Calculated properties

* Hf-substituted perovskite BaTiO3 (3 Hf on Ti sites per 8 formula units), one quasi-random cell, stress-free, space group Cm, pseudocubic axes a ≤ b ≤ c: PBEsol on r²SCAN+rVV10 geometries (remark: not checked against measurements) mean Born effective charge of Ba along a 2.76 e, mean Born effective charge of Ba along b 2.79 e, mean Born effective charge of Ba along c 2.79 e, mean Born effective charge of Hf along a 6.54 e, mean Born effective charge of Hf along b 6.20 e, mean Born effective charge of Hf along c 6.20 e
* reaction Cu(acac)2(g) + 2 [AlI3]2(g) + 4 H2(g) → CuAl2(s) + 2 Al(acac)I2(g) + 8 HI(g), acac: acetylacetonate: RPBE//rev-vdW-DF2 (remark: this method missed its lab check, putting depositions too far uphill) electronic reaction energy 3.14 eV, reaction free energy with each gas at 1 bar (200 °C) 0.76 eV, reaction free energy with each gas at 1 bar (300 °C) 0.32 eV, reaction free energy with each gas at 1 bar (400 °C) -0.11 eV
* reaction MoO2Br2* + H* → MoO2Br* + HBr* on the Mo(110) surface: RPBE//rev-vdW-DF2 (remark: this method puts whole depositions too far uphill) reaction energy (each species adsorbed separately) 2.17 eV
* amorphous TiO2 with 4.1 OH/nm², acetylacetone (enol) adsorbed, 1.46 nm² cell: r²SCAN+rVV10 (remark: not checked against measurements; one patch of a glass that a learned potential made) molecular adsorption energy (negative if bound) -1.24 eV
* bulk YF3 crystal (Pnma), etch reaction YF3(s) + 2 H(Me2amd)(g) → YF(Me2amd)2(g) + 2 HF(g) (Me2amd = N,N'-dimethylacetamidinate): r²SCAN+rVV10 overall reaction energy per atom removed 5.24 eV
* MeCHO adsorbed on diamond(100)-(2×1), with one H on each dimer atom, coverage 0.99 per nm², intact: rev-vdW-DF2//r²SCAN+rVV10 (remark: not checked against measurements) adsorption energy (negative if bound) -0.21 eV
* hydrogen abstraction from HCOOH* by acac*, yielding HCOO* and Hacac*, on Cu(111), Hacac: acetylacetone (enol), acac: acetylacetonate: harmonic transition-state theory on RPBE//rev-vdW-DF2 (remark: no saddle, as the path falls straight to the products) log10 of the forward rate constant in s⁻¹ (200 °C, per site at unit coverages) 9.4, log10 of the forward rate constant in s⁻¹ (300 °C, per site at unit coverages) 9.7, log10 of the forward rate constant in s⁻¹ (400 °C, per site at unit coverages) 10.0, log10 of the backward rate constant in s⁻¹ (300 °C, per site at unit coverages) 4.7
* first intermediate in the aqueous oxidation of the Ge-S bond of GeH2(OH)-SGeH3 (a cluster model of GeS2) by Br2, 3 further explicit waters, etchant at 1 mol/L, multistep oxidation; at this point: with the bond whole: ωB97M-V/SMD//B3LYP-D4 Ge-S Wiberg bond order (bond to the leaving group) 0.81, intrinsic atomic orbital charge on the central Ge 0.94 e, intrinsic atomic orbital charge on the leaving S -0.27 e
* amorphous In-Zn-O with In:Zn = 1:1, In atom (bonded to 5 O; 2.96 Å from the defect) at interstitial H (charge -1; as H on metal; nearest metals Zn at 1.7 Å, In at 1.8 Å, Zn at 2.7 Å, Zn at 2.8 Å and Zn at 2.8 Å): r²SCAN (remark: such values missed their lab check, which had only other elements; a learned potential made the glass; usually not the lowest form at this charge) quadrupole coupling C_Q of ¹¹⁵In -219 MHz, field-gradient asymmetry η 0.77
* solid Zr(C16H34N2O2)2 (C16H34N2O2 has SMILES CN(CCN(C)CC([O-])C(C)(C)C)CC([O-])C(C)(C)C), molecular crystal, space group P-1, 2 formula units per primitive cell, an ordered model of a disordered crystal: r²SCAN+rVV10//rev-vdW-DF2 (remark: the same calculation in rev-vdW-DF2 missed its lab check on differences between like compounds) static sublimation energy (no vibrations) 170.6 kJ/mol, sublimation enthalpy at 298 K (estimated as the static energy minus 2RT) 165.6 kJ/mol
* an O vacancy in amorphous In-Ga oxide (In:Ga = 1:1), mean over O sites bonded to 3 In: r²SCAN (remark: a learned potential made the glass; not checked against measurements) energy relative to the average O site (charge +2) 0.05 eV
* reduced-density amorphous InGaZnO4 (ρ = 5.24 g cm⁻³), O atom (of a hydroxyl; neighbours Ga at 2.09 Å (which has 5 O), Ga at 2.10 Å (5 O), Zn at 2.15 Å (4 O); H at 0.968 Å; 0.97 Å from the defect) at interstitial H (charge +1; as a hydroxyl; nearest metals Ga at 2.4 Å, Ga at 2.5 Å, Ga at 2.5 Å, Ga at 2.6 Å and Zn at 2.8 Å), 1 eV broadening, energy scale calibrated to ZnO's measured peak: r²SCAN with a full core hole (remark: such values missed their lab check; a learned potential made the glass) onset of the O K-edge absorption (where the cross-section reaches 0.25 Mb) 533.77 eV, centroid of the O K-edge absorption (over 528 to 548 eV) 539.55 eV, peak energy of the O K-edge absorption (1st of 3 peaks) 535.9 eV, peak energy of the O K-edge absorption (2nd of 3 peaks) 539.0 eV, peak energy of the O K-edge absorption (3rd of 3 peaks) 542.4 eV
* amorphous SiO2 with one OH group per six Si atoms (Si36O75H6 model), one HCl molecule, at one cell's lowest site, centred 3.1 Å from the nearest atom of the undisturbed glass, closest contact H to O 1.87 Å: PBE0-D3(BJ) on r²SCAN+rVV10 geometries (remark: not checked against measurements; the glass is a bond-switching model) solution energy (from the free gas, negative if bound) -0.43 eV
* amorphous In-Ga oxide (In:Ga = 1:5), O atom (bonded to 1 In and 3 Ga; to 1 In and 2 Ga without the defect; 3.02 Å from the defect) at an O vacancy (charge 0; the missing O was bonded to 3 Ga; nearest metals Ga at 1.5 Å, Ga at 1.8 Å, Ga at 2.1 Å, Ga at 3.2 Å and Ga at 3.5 Å): r²SCAN (remark: such values missed their lab check; a learned potential made the glass) quadrupole coupling C_Q of ¹⁷O -3.97 MHz, field-gradient asymmetry η 0.65
* the gas-phase dissociation Si(NEt2)(OMe)3⁺ → Si(OMe)3 + NEt2⁺ (rearranged): ωB97M-V//ωB97X-D3(BJ) (remark: not checked against measurements) dissociation energy at 0 K 1.99 eV
* amorphous In-Zn-O with In:Zn = 1:2, In atom (neighbours O at 2.04, 2.05, 2.15 and 2.15 Å; nearest metal In at 2.86 Å; 4.06 Å from the defect) at an O vacancy (charge +1; the missing O was bonded to 2 In and 2 Zn; nearest metals Zn at 2.1 Å, Zn at 2.2 Å, In at 2.3 Å, In at 2.6 Å and Zn at 3.3 Å): HSE06 on r²SCAN geometries (remark: not checked against measurements; a learned potential made the glass; it may ionize in a larger cell; this method's Ga and In couplings were 30 to 70% too small in two measured radicals; the isotropic part lacks core polarization; this form is never the stable one in HSE06) isotropic ¹¹⁵In hyperfine coupling 1306 MHz, principal ¹¹⁵In hyperfine value (smallest in size) 1258 MHz, principal ¹¹⁵In hyperfine value (middle in size) 1267 MHz, principal ¹¹⁵In hyperfine value (largest in size) 1393 MHz